First-principles data

According to EAM (force field), the (10-11) surface of hcp Re (P63/mmc) (10.5 Å film) has an E_surf of 2.50 J/m^2.
At the MACE-MPA-0 (machine-learned potential) level, Ti3Ni3Cd2Si (Amm2, #38) shows a V/N of 14.9 Å3/atom.
According to r2SCAN, the (010) surface of PtCu2 (P21/m) (6.7 Å film) has a mean distance to the closest neighbouring atom of 2.513 angstrom, a film thickness (nucleus to nucleus) of 5.229 angstrom and a min. internuclear distance of 2.478 angstrom.
According to HSE06, an atomically thin sheet of Bi2Te3 (R-3m, #166) (3 ML) has an electron affinity of 4.40 eV. In experiments on Bi2Te3 (R-3m), the electron affinity is 5.2 eV.
According to r2SCAN+D4, Cu3AgBr4 (P-43m, #215) has a computed band-gap energy of 0.84 eV.
According to PBE+D3(BJ), a (100) slab of α-cristobalite SiO2 (film 7.5 angstroms in thickness) has an electron affinity of 2.31 eV. In the lab, SiO2 (phase not stated) shows an electron affinity of 0.9 eV.
According to PBE, ZnHg8S3Te6 (P31m, #157) has a ΔH_f of -0.20 eV per atom.
According to HSEsol, the (100) surface of HfTiO4 (C2) (9.7 Å film) has a computed smallest valence-to-conduction band gap at the same k-point of 4.592 eV.
According to WC, a neutral phosphorus self-interstitial in Pd5InP (P4/mmm, #123) (28-atom simulation cell, with respect to the elemental phases) (remark: doubtful: it includes the strain energy of another functional's geometry) has a formation energy of 1.41 eV.
At the SCAN level, a (010) film of TiSi (about 12 Å thick, with Ta for the outermost Ti) shows a near-Fermi-level density of states (DOS, window half-width ≈ 0.2 eV) of 0.608 states/eV per atom.
According to r2SCAN, a (010) slab of Al3Ga3As4Sb2 (Cm, #8) (film 6.3 angstroms in thickness) has an electron affinity of 4.74 eV.
At the r2SCAN level, a film with its surfaces parallel to the (100) planes of MnFeB2 (~7 Å thick, indexed on the ordered crystal's axes, outermost Fe replaced by Os) shows an E_vac − E_F of 4.89 eV.
At the PBEsol level, a neutral bismuth vacancy in Bi2O2Se (I4/mmm, #139) (25-site supercell) shows a mean outward relaxation of the nearest neighbours around the defect of 0.152 angstrom and a displacement d_max of the most displaced host atom of 0.153 angstrom.
At the PBE level, a (110) slab of B3 ZnO (film 8.2 angstroms in thickness) shows an ionization energy of 5.97 eV. As measured, ZnO (P63mc) has an ionisation energy of 7.92 eV.
At the r2SCAN level, gallium substituting for germanium in melilite-type Ba2ZnGe2O7 (1 out of 4) shows a ΔE_sub of 2.18 eV.
According to PET-OMat-S (machine-learned potential), a (010) slab of ZrRuSi2 (Pmc21, #26) (film 7.1 angstroms in thickness) (remark: doubtful: the cell isn't fully relaxed) has an E_surf of 2.07 J/m^2.